PBE predicts that neutral Si on the Ge site (SiGe) (site 2 of 2) in Ge$_{2}$SiN$_{4}$ (Cc, no. 9) (pure-element reservoirs, 28-atom supercell) (remark: doubtful: it includes the strain energy of another functional's geometry) has a formation energy of -2.45 eV.
PBEsol predicts that a neutral C-on-Si antisite (next to 1 C) in Si3CSn2 (P3m1) (24-atom cell, from the pure elements) has a formation energy of 2.05 eV.
PET-OMat-S (machine-learned potential) predicts that the neutral B vacancy (VB) (site 1 of 2) in AlBN$_{2}$ (Cm, no. 8) (pure-element reservoirs, 32-atom supercell) has a formation energy of 7.64 eV.
MACE-MPA-0+D3(BJ) (machine-learned potential) gives a neutral Ge vacancy (site 1 of 2) in SnGe2SiO8 (Cmm2) (24-atom cell, from the pure elements) a formation energy of 10.26 eV.
MACE-MPA-0 (machine-learned potential) gives a neutral Al-on-Ni antisite in RuCoNiAl (F-43m) (32-atom cell, from the pure elements) a formation energy of -1.69 eV.
PBE gives the neutral Pd vacancy (VPd) in PdNiGe (P4/nmm, no. 129) (pure-element reservoirs, 24-atom supercell) (remark: doubtful: it includes the strain energy of another functional's geometry) a formation energy of 1.06 eV.
SevenNet-l3i5 (machine-learned potential) gives a neutral Ga-on-Sc antisite (site 2 of 2) in Sc2InGaO6 (Cm) (30-atom cell, from the pure elements) a formation energy of 4.08 eV.
r²SCAN+rVV10 predicts that the neutral Ti vacancy (VTi) in gamma TiAl (Ti-rich limit, 32-atom supercell) (remark: doubtful: it includes the strain energy of another functional's geometry) has a formation energy of 2.29 eV.
PBE predicts that a neutral N interstitial in C54 TiSi2 (Fddd) (under +2.4% of biaxial strain in the (001) plane, 36-atom cell, Si-rich) has a formation energy of 0.75 eV.
PBE predicts that a neutral In vacancy (site 2 of 3) in ScInN2 (P3m1) (36-atom cell, from the pure elements) (remark: doubtful) has a formation energy of 4.45 eV.
PBEsol predicts that neutral S on the Pt site (SPt) in a sheet of PtSSe (pure-element reservoirs, 36-atom supercell) has a formation energy of 2.02 eV.
WC gives a neutral As vacancy (site 2 of 4) in In4AlPAs4 (Cm) (30-atom cell, from the pure elements) (remark: doubtful: it includes the strain energy of another functional's geometry) a formation energy of 2.57 eV.
PBE+D3(BJ) predicts that a neutral P vacancy in P (Cmce) (48-atom cell, from the pure elements) has a formation energy of 1.63 eV.
PBE predicts that the neutral Al vacancy (VAl) (site 2 of 2) in InAl$_{2}$GaO$_{6}$ (R3, no. 146) (pure-element reservoirs, 40-atom supercell) has a formation energy of 11.49 eV.
r2SCAN gives a neutral Si-on-Ge antisite in GeSi5 (Cmc21) (36-atom cell, Ge-rich) a formation energy of -0.18 eV.
LDA predicts that the neutral Ta vacancy (VTa) in TaWMoN$_{3}$ (P3m1, no. 156) (pure-element reservoirs, 24-atom supercell) (remark: doubtful: it includes the strain energy of another functional's geometry) has a formation energy of 1.95 eV.
BLYP predicts that the neutral Sc vacancy (VSc) (site 2 of 2) in Sc$_{2}$InAlO$_{6}$ (R3, no. 146) (pure-element reservoirs, 40-atom supercell) (remark: doubtful: it includes the strain energy of another functional's geometry) has a formation energy of 12.77 eV.
PBE gives a neutral O vacancy (site 3 of 4) in MgZn5O6 (R3) (24-atom cell, from the pure elements) a formation energy of 3.76 eV.
PET-MAD-S 1.6 (machine-learned potential) gives the Li_i^{0} defect in AlInGa2P4 (I-42m) (32-atom cell, chemical potentials of the pure elements) a formation energy of -0.51 eV.
PET-OMat-S (machine-learned potential) predicts that the neutral Ti vacancy (VTi) in KLaTi$_{2}$O$_{6}$ (P4/mmm, no. 123) (pure-element reservoirs, 40-atom supercell) has a formation energy of 14.13 eV.
SevenNet-l3i5 (machine-learned potential) gives neutral Ta on the Nb site (TaNb) in TiTaNbC$_{3}$ (P3m1, no. 156) (pure-element reservoirs, 24-atom supercell) a formation energy of -0.32 eV.
PBE gives the neutral Mg vacancy (VMg) (site 1 of 2) in Mg$_{3}$ZnO$_{4}$ (Cmmm, no. 65) (pure-element reservoirs, 32-atom supercell) a formation energy of 7.69 eV.
PBE predicts that neutral H in an interstitial position (H$_{\mathrm{i}}$) in Sn$_{2}$GeSi (P3m1, no. 156) (-0.75% biaxial (0001) strain, 36-atom supercell, elemental reference states) (remark: doubtful) has a formation energy of 1.07 eV.
PET-OMat-S (machine-learned potential) predicts that the Se_{W}^{0} defect in S2Se2VW (#156) (24-atom cell, chemical potentials of the pure elements) (remark: doubtful: it includes the strain energy of another functional's geometry) has a formation energy of 5.28 eV.
r2SCAN gives neutral Li in an interstitial position (Li$_{\mathrm{i}}$) in monoclinic HfO$_{2}$ (pure-element reservoirs, 24-atom supercell) a formation energy of 1.55 eV.
PBEsol gives neutral Sc on the Ta site (ScTa) in ScTaC$_{2}$ (P6$_{3}$/mmc, no. 194) (pure-element reservoirs, 32-atom supercell) a formation energy of 1.21 eV.
PET-MAD-S 1.6 (machine-learned potential) gives neutral La on the Y site (LaY) in LaYNi$_{2}$C$_{4}$ (Pmm2, no. 25) (pure-element reservoirs, 32-atom supercell) a formation energy of 0.10 eV.
PET-OMAD-S (machine-learned potential) predicts that a neutral Mo vacancy (site 1 of 2) in WMo3N4 (P-3m1) (32-atom cell, from the pure elements) has a formation energy of 0.33 eV.
PW91 gives the neutral Zr vacancy (VZr) in cubic BaZrO$_{3}$ (Pm$\bar{3}$m, no. 221) (pure-element reservoirs, 40-atom supercell) (remark: doubtful: it includes the strain energy of another functional's geometry) a formation energy of 15.84 eV.
LDA predicts that a neutral O interstitial in TiSiC2 (R3m) (28-atom cell, from the pure elements) (remark: doubtful: it includes the strain energy of another functional's geometry) has a formation energy of -2.04 eV.
PBEsol gives the neutral Cs vacancy (VCs) in CsOs$_{2}$O$_{6}$ (I4$_{1}$/amd, no. 141) (pure-element reservoirs, 36-atom supercell) a formation energy of 3.69 eV.
revPBE gives neutral Al on the As site (AlAs) in Al$_{2}$PAs (R3m, no. 160) (biaxially strained by +1.2% in the (0001) plane ({111} in cubic notation), cell of 28 atoms, elemental reference states) (remark: doubtful: it includes the strain energy of another functional's geometry) a formation energy of 4.00 eV.